Q: What does HISS give for interstitial H near the Si(001)/Si₂N₂O interface (1.0 Å from interface 1 into the Si, q = +1: bonded to 1 Si, q = -1: bonded to 1 Si) (remark: one site in one model; one charge is only metastable; includes a wider rearrangement of the stack; its depth differs with its charge; the same calculation in HSE06 missed its lab check)?
A: The transition level above valence band of Si (+1/-1) is 2.40 eV.

Q: What does LAK on r²SCAN geometries give for R3m InGaZnO₄ with F substituted for 1% of the O atoms (4.9×10²⁰ cm⁻³) (Ga and Zn on distinct layers, neutral supercell dopants, site coordinated by 1 Ga + 3 Zn, host r2SCAN lattice constants, 3m site symmetry, SOC neglected) (remark: the same calculation in HSE06 missed its lab check; another form is close in energy, and other methods may prefer it)?
A: The calculated change in the band gap (undoped host with as many electrons in jellium) is 0.006 eV, the rise of the absorption edge (undoped host with as many electrons in jellium) is 0.773 eV, the optical effective mass (undoped host with as many electrons in jellium) is 0.359 m_e and the unscreened plasma energy (undoped host with as many electrons in jellium) is 1.37 eV.

Q: What does LAK on r²SCAN geometries give for α-phase Ga₂O₃ (space group R-3c) with 3.12% of the Ga atoms replaced by Ta (1.3×10²¹ cm⁻³) (neutral dopant array, unrelaxed cell (undoped r2SCAN lattice), site symmetry 1, SOC off) (remark: not checked against measurements; another form is close in energy, and other methods may prefer it)?
A: The mean energy of the second-lowest minority-spin Ta d level in the conduction band (above the valence band edge) is 6.37 eV, the bottom of the second-lowest minority-spin Ta d level in the conduction band (above the valence band edge) is 6.30 eV, the top of the second-lowest minority-spin Ta d level in the conduction band (above the valence band edge) is 6.43 eV, the filling of the second-lowest minority-spin Ta d level in the conduction band is 0.0 % and the share on Ta of the second-lowest minority-spin Ta d level in the conduction band is 67 %.

Q: What does PBEsol ΔSCF on r²SCAN geometries give for a complex of a Ga substitutional on Zr and a Ga substitutional on Zr in monoclinic zirconium dioxide (#14) (charge 0, atom: Ga with 6 O at 1.88 to 2.40 Å, part of the defect) (remark: such values missed their lab check, which had only other elements)?
A: The core-level Ga 2p binding-energy shift (relative to Ga on Zr's site at charge -1) is 0.01 eV.

Task: estimate the rev-vdW-DF2 result for HCHO adsorbed on Ru(0001) precovered with 2.9 CH2CHCH2 per nm² (1.02 nm² cell) (remark: this method missed its lab check on clean surfaces).
Answer: adsorption energy (negative if bound) -1.49 eV and change in adsorption energy from the clean surface (positive if weaker) -0.09 eV

Q: What does r²SCAN+rVV10 give for the band of the Si-O stretch of OH bonded to Si (mixed with the bend of OH bonded to Si; motion of the slab's own bonds; the lower in wavenumber of 2 such; one mode per cell) at the reacting site before the step O-Hf(C5H5)2Cl* + H2O → O-Hf(C5H5)2(OH)* + HCl (earlier: HfCp2Cl2 binds at O-H and loses Cl as HCl) on hydroxylated α-cristobalite SiO₂(101) (single silanols, 4.9 OH/nm²) (1.6 nm² surface cell) (remark: not checked against measurements)?
A: The infrared intensity (per cell, field normal to the surface) is 48 km/mol.

Q: What does optB88-vdW//rev-vdW-DF2 give for H loss from SiH₄* to give SiH₃* and H* on the Si-terminated (110) facet of Mo₃Si already carrying 17.7 Si adatoms per nm² (supercell area of 1.35 nm²) (remark: the same calculation in rev-vdW-DF2 missed its lab check on clean surfaces' barriers; the saddle has no imaginary mode on a rigid slab; the search may have missed a lower arrangement of the layer)?
A: The activation barrier from the adsorbed reactant is 0.80 eV and the energy of the transition state relative to the gas-phase reactant is 0.41 eV.

Q: What does r²SCAN give for interstitial H next to interstitial H in rhombohedral LaAlO3 (R-3c) (charge 0, Ci symmetry, local vibrational mode: the 3rd highest of 5, mainly a rattling of the whole H2 molecule)?
A: The share of the mode's kinetic energy (on one of the defect's two H) is 0.50, the share of the mode's kinetic energy (on the other of the defect's two H) is 0.49 and the angle of the motion from the c axis (for one of the defect's two H) is 60 degrees.

Q: What does r²SCAN molecular dynamics give for one impact of a neutral 25 eV Ar atom on initially bare TiN(100), after adding 8.4 Cl per nm² (0° off-normal, 0 K slab, initial line of flight 1.36 Å from Cl (2.2 Å above z = 0) and 1.01 Å from N (0.3 Å below), depth z positive into the slab from the outermost host atom) (remark: one trajectory, not a mean)?
A: The kinetic energy of the projectile (at 192.8 fs) is 2.58 eV.

Q: What does PBEsol on HSE06 geometries give for a complex of a C substitutional on O and an Y substitutional on Hf in ferroelectric orthorhombic hafnia (charge 0, spin 1/2, on the O site with 4 Hf at a mean 2.18 Å, about C1 symmetry, nucleus: Hf with 6 O at 2.03 to 2.23 Å and 1 C at 2.21 Å, 2.21 Å from the atom with the most spin) (remark: the electron may be partly the host's own; the isotropic part lacks core polarization)?
A: The isotropic ¹⁷⁷Hf hyperfine coupling a is -8.56 MHz and the axial ¹⁷⁷Hf hyperfine coupling b (A∥ = a + 2b) is 0.60 MHz.

Task: estimate the GGA-PBEsol result for a substitutional molybdenum impurity at the Σ5 (210)[001] symmetric tilt grain boundary in face-centered cubic copper (Mo at one atom per 0.14 nm² of GB, loading along the GB normal at 0 K, no Poisson relaxation, 30-site bicrystal cell, narrowest dimension 3.6 Å, GB separation 12 Å, strain from clean bicrystal length L0, σ > 0 in tension).
Answer: normal stress (at 30% strain) 23.0 GPa

Q: What does optB88-vdW//rev-vdW-DF2 give for the reaction O2* → 2 O* on Ir(111) precovered with 3.1 acac per nm² (1.61 nm² cell, acac: acetylacetonate) (remark: the same calculation in rev-vdW-DF2 missed its lab check on clean surfaces' barriers; the layer rearranges into a lower form than its reference; an adsorbed state may be short-lived; the layer has a lower arrangement that the search missed; counts from the reactant's rearranged layer; the search may have missed a lower arrangement of the layer)?
A: The activation barrier from the adsorbed reactant is 0.03 eV.

Task: estimate the r²SCAN-D4//rev-vdW-DF2 result for solid V(C8H7F3NO2)3 (C8H7F3NO2 has SMILES Cc1nc(C=C([O-])C(F)(F)F)oc1C) (molecular crystal, sp. gr. P21/c, Z(primitive) = 4) (remark: the same calculation in rev-vdW-DF2 missed its lab check on differences between like compounds).
Answer: static sublimation energy (no vibrations) 158.8 kJ/mol, sublimation enthalpy at 298 K (estimated as the static energy minus 2RT) 153.8 kJ/mol and D4 dispersion part of the static sublimation energy 97.9 kJ/mol

Task: estimate the r²SCAN molecular dynamics result for the recoil ejection of AlF from the surface of fluorinated α-Al2O3(0001), with 15.3 bridging F per nm², then modified (O replaced by 2 F: 0.7 per nm²) (13.75 eV recoil along the outward surface normal applied to AlF as a unit, bridging ligands included, 2 Al-O, 3 Al-F and 1 F-Al surface bonds, Al 3.50 Å beneath the topmost atom, 1.37 nm² supercell, T = 0 K, single MD trajectory) (remark: may be off, as the trajectory didn't conserve energy well).
Answer: gain in potential energy (at 7.26 fs) 2.56 eV, gain in potential energy (at 15.51 fs) 4.65 eV, gain in potential energy (at 25.51 fs) 6.71 eV, gain in potential energy (at 38.58 fs) 8.36 eV, gain in potential energy (at 52.34 fs) 7.98 eV and gain in potential energy (at 67.35 fs) 8.40 eV

Task: estimate the B3LYP-D4/C-PCM with 12 explicit outer waters result for the monocation [TiO(C₃H₃O₄)(H₂O)₃]⁺ in water solution (octahedral, singlet, ligand bound by 2 carboxyl O, protonated at carboxyl O; ligand, in any protonation state: malonate).
Answer: mean bond length from Ti to the ligand's carboxyl O 2.104 Å, mean bond length from Ti to oxo 1.664 Å, mean bond length from Ti to water 2.052 Å, number of hydrogen bonds donated to the outer waters 7 and number of hydrogen bonds accepted from the outer waters 2

Q: What does r²SCAN molecular dynamics give for one impact of a neutral 25 eV Cl atom on monolayer of MoS2 (incident along the normal, on a line that passes 1.44 Å from S at the top and 1.89 Å from S at the top, slab at 0 K, depths below the host's highest atom, negative above it) (remark: the total energy wasn't well conserved; one trajectory, not a mean)?
A: The kinetic energy of the slab (at 29.9 fs) is 3.99 eV, the kinetic energy of the slab (at 39.3 fs) is 6.10 eV, the kinetic energy of the slab (at 182.4 fs) is 7.15 eV, the kinetic energy of the slab (at 322 fs) is 10.64 eV, the kinetic energy of the slab (at 489.9 fs) is 11.69 eV and the kinetic energy of the slab (at 700.2 fs) is 8.59 eV.

Task: estimate the r²SCAN result for a complex of an O substitutional on As and a Si substitutional on Al in aluminum arsenide (charge 0, C3v symmetry, local vibrational mode: the 7th highest of 8, shared by the defect's O and Si, in a phonon gap) (remark: its lab check passed, but had no case like this).
Answer: isotope shift of the harmonic wavenumber (¹⁸O in place of ¹⁶O at the defect's O) -5.0 cm-1 and isotope shift of the harmonic wavenumber (³⁰Si in place of ²⁸Si at the defect's Si) -3.8 cm-1

Q: What does r²SCAN ΔSCF on r²SCAN+rVV10 geometries give for a Ti atom (in C9H21O3Ti; bonded to 3 O, and to Si of the surface) of the adsorbed product of the step Si-H* + Ti(OiPr)4 → Si-Ti(OiPr)3* + iPrOH on Si₀.₅Ge₀.₅(100)-(2×1):H with one H per dimer atom (adsorption density 0.82 nm⁻²) (remark: not checked against measurements; one random arrangement of the alloy; the product may have lower forms; less sure, as electrons probably drifted into a level that the hole pulls down; less sure for a transition metal in a compound)?
A: The core-level Ti 2p3/2 binding-energy shift (relative to Ti bonded to 4 O in gaseous Ti(OiPr)4) is -1.31 eV and the final-state (screening) part of the Ti 2p3/2 shift (relative to Ti bonded to 4 O in gaseous Ti(OiPr)4) is -2.04 eV.

Q: What does TASK on r²SCAN geometries give for SnO2 (P42/mnm) with Te on 4.17% of the Sn sites (1.1×10²¹ cm⁻³) (periodic array of neutral dopants, at the undoped r2SCAN lattice, no spin-orbit coupling) (remark: not checked against measurements)?
A: The calculated mean energy of the impurity band in the gap (above the valence band edge) is 1.70 eV, the calculated bottom of the impurity band in the gap (above the valence band edge) is 1.42 eV, the calculated top of the impurity band in the gap (above the valence band edge) is 1.78 eV, the filling of the impurity band in the gap is 100 %, the share on Te of the impurity band in the gap is 27 % and the share on Te's neighbors of the impurity band in the gap is 53 %.

Q: What does HSE06 on r²SCAN geometries give for an O atom (bonded to 2 Ga and 1 Zn; to 3 Ga and 1 Zn without the defect; 3.59 Å from the defect) at an O vacancy (charge +2; the missing O was bonded to 2 Ga and 1 Zn; nearest metals Zn at 1.7 Å, Ga at 2.2 Å, Ga at 2.6 Å, Ga at 3.1 Å and Zn at 3.1 Å) in amorphous Ga-Zn oxide (Ga:Zn = 2:1) (remark: such values missed their lab check; a learned potential made the glass; includes a lasting rearrangement of the glass)?
A: The quadrupole coupling C_Q of ¹⁷O is 5.34 MHz.

Task: estimate the DD-r²SCAN result for a Cr substitutional on Ge in rutile germania (spin state with total moment 1 μB for defect charge +1 and 2 μB for defect charge 0) (remark: a lower electronic state was found; such barriers missed their lab check, and real ones can be far lower).
Answer: classical capture barrier from the configuration-coordinate curves (hole capture at charge 0) 0.05 eV and Marcus capture barrier (hole capture at charge 0) 0.05 eV

Q: What does RPBE on r²SCAN+rVV10 geometries give for (111)-oriented polar orthorhombic HfO₂ (space group Pca2_1) between short-circuited (0001)-oriented ruthenium electrodes (6 cation planes thick, hcp Ru strained to fit the film, abrupt single-domain model, polarization counted from cubic fluorite, with 1/2 O removed for each outermost cation at its top interface, polarized away from the top interface) (remark: not checked against measurements; includes any change in the interface's reconstruction)?
A: The energy change from the stoichiometric interface (relative to O2 at 0 K, uncorrected) is 3.33 eV per O removed.

Task: estimate the one-shot HSE06 on r²SCAN+rVV10 orbitals and geometries result for a free-standing (112) film of 8 cation layers cut from tetragonal (P42/nmc) Hf0.5Zr0.5O2 (indexed on a 3.6 × 3.6 × 5.2 Å cell, Hf and Zr in alternate planes, with 1 NH3 taken up on each face per 37 Å² cell) (remark: not checked against measurements; it may have no barrier to the lower form; only metastable).
Answer: surface energy (mean of both faces, relative to the crystal and free NH3 at 0 K) 0.88 J/m² and energy relative to the bulk monoclinic (P21/c) phase and free NH3 at 0 K 377.9 meV per cation

Q: What does ωB97M-V//ωB97X-D3(BJ) give for the ligand-exchange pathway from SiHBr₃ + BH₃ to SiH₂Br₂ + BH₂Br in the gas phase (remark: not checked against measurements)?
A: The activation enthalpy at 298 K (from separated reactants, singlet path) is 47.4 kJ/mol.

Q: What does BEEF-vdW + harmonic transition-state theory on rescaled rev-vdW-DF2 geometries and vibrations give for outward migration of oxygen at the Co/Si-terminated (110) surface of CoSi₂ (O coverage 4.9 atoms/nm² (4 per cell), most weakly bound atom moving from its most stable subsurface site (depth ≤ 2.15 Å) to its most stable surface site, the rest staying adsorbed) (remark: not checked against measurements; a whole plane shifted sideways, so it may depend on the slab's size)?
A: The log10 of the rate constant in s⁻¹ (200 °C) is 6.3, the log10 of the rate constant in s⁻¹ (300 °C) is 7.4 and the log10 of the rate constant in s⁻¹ (400 °C) is 8.3.

Task: estimate the LAK ΔSCF on r²SCAN geometries result for an O atom (of a hydroxyl; neighbours Ga at 1.84 Å (which has 5 O), Zn at 1.93 Å (4 O); H at 0.993 Å; 0.99 Å from the defect) at interstitial H (charge +1; as a hydroxyl; nearest metals Zn at 2.5 Å, Ga at 2.5 Å, Ga at 2.6 Å, Zn at 2.6 Å and Ga at 2.7 Å) in amorphous phase of In-Ga-Zn-O with 1:4:1 cation stoichiometry (remark: a learned potential made the glass; without the cell's charged background, about 0.2 eV higher per unit of positive charge).
Answer: core-level O 1s binding-energy shift (relative to its element's mean in the defect-free film) 0.92 eV

Q: What does rev-vdW-DF2 give for atomic hydrogen on Mo(321) at a preadsorbed ethylbenzene coverage of 1.8 nm⁻² (1.67 nm² cell, PhEt: ethylbenzene)?
A: The net Bader charge on the adsorbate is -0.47 e, the work function change on adsorption is 0.16 eV and the highest harmonic wavenumber of the adsorbate is 1249 cm-1.

Q: What does transition-state theory with Eckart tunneling on PBE0-D3(BJ)//ωB97X-D3(BJ) give for the ligand-exchange pathway from ReF₆ + TiCl₄ to ReClF₅ + TiCl₃F in the gas phase (remark: not checked against measurements; strong spin-orbit coupling is left out)?
A: The log10 of the rate constant in cm³ molecule⁻¹ s⁻¹ (100 °C, high-pressure limit) is -23.5, the log10 of the rate constant in cm³ molecule⁻¹ s⁻¹ (200 °C, high-pressure limit) is -21.7, the log10 of the rate constant in cm³ molecule⁻¹ s⁻¹ (300 °C, high-pressure limit) is -20.6 and the log10 of the rate constant in cm³ molecule⁻¹ s⁻¹ (400 °C, high-pressure limit) is -19.7.

Q: What does PBEsol ΔSCF on r²SCAN+rVV10 geometries give for a surface Si atom (bonded to H and 2 Si, and to C of the adsorbate; 1.6 Å below the adsorbate-free surface's top heavy atom) beside reacted hexafluoroacetylacetone (enol) (inserted into a surface Si-Si bond) on Si(100)-(2×1), with one NH2 and one H on each dimer, and every NH2 on the same side of the row (coverage 0.85 per nm²) (remark: its lab check passed, but had no case like this; other products may be lower)?
A: The core-level Si 2p3/2 binding energy (from the vacuum level of the adsorbate-free surface, calibrated to one measured line) is 104.12 eV and the core-level Si 2p3/2 binding-energy shift (relative to the substrate's own line) is 0.73 eV.

Q: What does rev-vdW-DF2 give for the Si-terminated (021) surface of C49-TiSi₂ containing one Sb-on-Ti point defect at a depth of 1.0 Å (axes a < c < b, Sb shifts off its nominal site) (remark: this method missed its lab check on pure metals; the real surface would probably be partly covered by its own adatoms; metastable, as the impurity lies lower away from the site; reference state: metastable, as a structure with a displaced host atom lies over 1 eV lower)?
A: The segregation energy (from the like site 4.5 Å deep, negative if this site is favored) is -3.22 eV.

Task: estimate the HSE06 on r²SCAN geometries result for an O atom (bonded to 4 Zn at 1.90 to 1.99 Å) in amorphous Ga-Zn mixed oxide with a molar Ga-to-Zn ratio of 1:1 (defect-free quenched configuration #6) (remark: such values missed their lab check; a learned potential made the glass).
Answer: quadrupole coupling C_Q of ¹⁷O -2.33 MHz

Q: What does PBE0-D3(BJ)/SMD//B3LYP-D4 with 12 explicit outer waters give for the aqueous equilibrium [Zr(OH)2(H2O)6]²⁺ + C4H6O5 ⇌ [Zr(C4H4O5)(H2O)5]²⁺ + 3 H2O (ligand, in any protonation state: L-malate) (remark: not checked against measurements, and ωB97M-V/SMD's mean absolute error on binding constants is 2.5 log units)?
A: The log10 of the equilibrium constant at 25 °C is 11.3.